First-principles data

[DFT-r2SCAN] w-AlN, Ca_Al–Si_Al, charge state 0 (remark: such values missed their lab check): initial-state N 1s core-level shift ΔEB with respect to the perfect crystal for the atom at 3.4 Å from the defect centre = 0.29 eV, initial-state N 1s core-level shift ΔEB with respect to the perfect crystal for the atom at 3.6 Å from the defect centre = -1.10 eV